Simulation summary

tetragonal ordered PbHf0.5Ti0.5O3 in I4mm, tetragonal / PBEsol / mean atomic volume: 13.1 Å3/atom
NbVNi6 in C2/m / MACE-MPA-0 (machine-learned potential) / mean atomic volume: 12.0 Å3/atom